First-principles data

Calculations on a Ga atom (neighbours O at 1.86, 1.86, 1.91 and 1.92 Å; nearest metal Ga at 2.97 Å; 5.27 Å from the defect) at an O vacancy (charge +1; the missing O was bonded to 1 In and 2 Zn; nearest metals Zn at 1.7 Å, In at 2.2 Å, Zn at 2.3 Å, Zn at 3.7 Å and In at 4.0 Å) in InGaZnO4 (amorphous, low density, 5.24 g/cm³) with HSE06 on r2SCAN geometries (remark: a learned potential made the glass; this form is never the stable one in HSE06) yield a s contribution to the local spin moment in the PAW sphere of 0.001 electrons, a p-orbital spin population in the atom's PAW sphere of 0.001 electrons and a n_d↑ − n_d↓ in the atom's PAW sphere of 0.001 electrons.
Calculations on the reaction Ru(tmm)(CO)3 → Ru(tmm)(CO)2* + CO (Ru(tmm)(CO)3 = tricarbonyl(trimethylenemethane)ruthenium) at a full inhibitor layer of pivalic acid (bound by tBuCOOH + OH* → C5H9O2* + H2O; 2.8 per nm²), less one molecule per cell, on a-SiO2 slab with 4.1 surface OH per nm² (10 Pa gas pressure, 1.45 nm² cell) with transition-state theory on ωB97M-V//r2SCAN+rVV10 (remark: not checked against measurements; one patch of a glass that a learned potential made; the slab has a lower form; with estimated vibrations) yield a log10[k(250 °C)/s⁻¹] for the adsorbed precursor state reacting of -3.8.